We ran r²SCAN+rVV10 on the etch step (*Si)GeH2(OH) + HCl(g) → *SiH + GeH2Cl(OH)(g) (HCl breaking the last Ge-Si back bond) on Si(111) with a single hydrogen atom chemisorbed on each first-layer silicon atom (simulation cell of 1.15 nm²) and found that its Ge-Cl distance at the transition state (a bond that the reaction forms) is 2.82 Å, its Si-H distance at the transition state (a bond that the reaction forms) is 1.71 Å, its chlorine–hydrogen separation in the transition state for the bond that breaks is 1.86 Å, its germanium–silicon separation in the transition state for the bond that breaks is 2.88 Å and its lower bound on the magnitude of the TS imaginary frequency is 604 cm⁻¹.
When gaseous Al(OH2) (name: aquaaluminium) is calculated with ωB97M-V//ωB97X-D3(BJ) (remark: a structure keeps a stray imaginary mode; the neutral has a lower form), the energy of the relaxed cation relative to the cation at the neutral geometry is -0.03 eV.
When an As dangling bond (backed by one Al, one Ga and one In) near the interface of Al₂O₃ on As-terminated In₀.₅Ga₀.₅As(001) (1.0 Å into the In0.5Ga0.5As from interface 2, the lower As-terminated (001) face of In0.5Ga0.5As against Al2O3, total charge 0, reaction: As-H + H2O → As-OH + H2) is calculated with r2SCAN meta-GGA (remark: one path at one site in one model; an end point may not be fully relaxed; the end is hardly a minimum; more than one step, with one saddle converged; the path dips below its start; only H's modes are counted, with one too many at the saddle; not checked against measurements), the ZPE correction to the forward barrier (H) is -0.096 eV, the zero-point correction to the forward migration or reaction barrier for ²H is -0.068 eV, the ΔZPE‡_rev (H) is 0.006 eV, the change in reverse barrier height due to zero-point energy, D case is 0.004 eV, the reaction-energy shift from zero-point motion for ¹H is -0.102 eV and the reaction-energy shift from zero-point motion for ²H is -0.072 eV.
When the second transition state in the aqueous cleavage of the Si-N bond of Si(NH2)2F-NH2 (a cluster model of silicon nitride) by HF with H3O⁺ (3 further explicit waters, etchant at 1 mol/L, its parts already together, associative path; at this point: Si-O forms) is calculated with ωB97M-V/SMD//B3LYP-D4, the Si–N(leaving group) Wiberg bond index is 0.49, the intrinsic atomic orbital (IAO) charge on the Si center is 1.88 e, the IAO atomic charge on the departing N atom is -0.77 e and the forming-bond Si–O Wiberg index is 0.13.
We ran LAK on r²SCAN geometries on an H atom (of a hydroxyl; nearest O at 0.990 and 1.78 Å; its O has In at 2.14 Å (which has 4 O), In at 2.25 Å (6 O), In at 2.40 Å (6 O)) at interstitial H (charge +1; as a hydroxyl; nearest metals In at 2.6 Å, In at 2.7 Å, In at 2.8 Å, Ga at 2.8 Å and In at 3.0 Å) in amorphous In-Ga-Zn oxide (In:Ga:Zn = 3:1:1) (remark: such values missed their lab check, which had only other elements; a learned potential made the glass) and found that its ²H quadrupole coupling C_Q (eQV_zz/h) is 0.219 MHz and its electric field gradient asymmetry parameter is 0.04.
When a hafnium-on-carbon substitution in 4H-silicon carbide (4H structure, neutral defect, hafnium relaxed away from the hexagonal carbon site, resembling an interstitial-vacancy complex) is calculated with r2SCAN meta-GGA, the Hf self-force constant along the softest principal axis is 15.0 eV/Å², the intermediate principal value of the onsite force-constant tensor Φ_ii of the hafnium atom is 37.8 eV/Å² and the maximum principal value of the onsite force-constant tensor Φ_ii of the hafnium atom is 37.8 eV/Å².
We ran r2SCAN meta-GGA on interstitial H in amorphous In-Ga-Zn oxide (In:Ga:Zn = 1:3:6) (mean over O sites bonded to 4 Zn) (remark: a learned potential made the glass; not checked against measurements) and found that its energy relative to the average O site, charge +1 is -0.09 eV.
We ran LAK ΔSCF on r²SCAN geometries on an O atom (of a hydroxyl; neighbours Zn at 2.10 Å (which has 4 O), In at 2.28 Å (5 O), In at 2.36 Å (6 O); H at 0.998 Å; 1.0 Å from the defect) at interstitial H (charge +1; as a hydroxyl; nearest metals Zn at 2.5 Å, In at 2.6 Å, In at 2.7 Å, In at 3.1 Å and Ga at 3.2 Å) in amorphous 5:1:6 indium-gallium-zinc oxide (remark: a learned potential made the glass; without the cell's charged background, about 0.2 eV higher per unit of positive charge) and found that its XPS chemical shift ΔE_b of the O 1s level relative to its mean in the defect-free film is 1.29 eV.
We ran ωB97M-V/SMD//B3LYP-D4 with 12 explicit outer waters on [MnF(OH)(H₂O)₄](aq) (high-spin octahedral, S = 5/2) and found that its total IAO charge of the explicit outer hydration shell is 0.03 e.
When lutetium-doped ZrO₂, monoclinic P21/c polymorph, 12.5% cation-site substitution, 3.12% of O sites vacant as compensation (fully relaxed, single Zr₂₈Lu₄O₆₂ SQS) is calculated with DFT-LDA, the mean static dielectric constant at fixed strain is 18.4, the lowest principal static κ at fixed strain is 15.7, the intermediate principal static dielectric constant at constant strain is 19.4 and the largest principal static dielectric constant at fixed strain is 20.2.
We ran ωB97M-V//ωB97X-D3(BJ) on the gas-phase dissociative ionization e⁻ + Ta(NMe2)2 → Ta(NMe2) + NMe2⁺ + 2 e⁻ (remark: not checked against measurements; a ground state's spin is unsure; the ion is taken intact, though it has a lower isomer) and found that its thermodynamic threshold (T = 0 K) is 12.70 eV.
When the first transition state in the aqueous cleavage of the Si-O bond of Si(CH3)(OH)2-OSiH3 (a cluster model of a low-k organosilicate) by NH3 (3 further explicit waters, etchant at 1 mol/L, associative path; at this point: Si-N forms) is calculated with B3LYP-D4/C-PCM, the Si-O bond distance (bond to the leaving group) is 1.682 Å, the magnitude of the imaginary vibrational frequency is 65 cm⁻¹, the r(Si–N, forming) is 2.621 Å and the ∠(incoming group···central atom–leaving group) is 175 °.
When SiF₃N(CH₃)₂(ads) on HfSi(210) (Si-term., b < c < a) is calculated with RPBE//rev-vdW-DF2 (remark: the same calculation in rev-vdW-DF2 missed its lab check), the adsorption energy E_ads (negative = bound) is 0.16 eV and the formation energy relative to CH₄(g), NH₃(g), SiH₄(g), HF(g) and H₂(g) is -1.48 eV.
We ran HSE06 on r²SCAN geometries on an O atom (bonded to 2 In and 2 Zn; 3.81 Å from the defect) at interstitial H (charge +1; as a hydroxyl; nearest metals Zn at 2.5 Å, In at 2.6 Å, In at 2.7 Å, In at 2.9 Å and In at 3.2 Å) in amorphous 2:1:1 indium-gallium-zinc oxide (remark: such values missed their lab check; a learned potential made the glass) and found that its ¹⁷O quadrupole coupling C_Q (eQV_zz/h) is 2.58 MHz.
When the reaction Al-O + H2O → Al-OH + H-O of one molecule with one Al-O bond in amorphous phase of HfAl₂O₅ (at one 1.73 Å bond picked for a low transition state and for a low product, with the attacked Al bonded to 4 O, and the leaving O to 3 Al at angles of 116° and 125° to the bond, in the product) is calculated with r²SCAN+rVV10 (remark: a learned potential made the glass; other bonds change too; the molecule falls apart with next to no barrier; the attacked bond doesn't fully break), the partial charge of the attacked aluminum from Bader analysis is 2.51 e, the AIM charge on the departing oxygen atom is -1.49 e, the Bader charge of the molecule-derived O is -1.45 e and the atoms-in-molecules (AIM) net charge of the transferred hydrogen is 0.62 e.
We ran r²SCAN+rVV10+SOC on an adatom of Cu on free-standing monolayer 2H-MoS2 (remark: such values missed their lab check) and found that its trap level E_t − E_v (+/0) is 1.18 eV, its trap depth E_c − E_t (+/0) is 0.55 eV and its absolute (+1/0) transition level (vacuum level = 0) is -4.95 eV.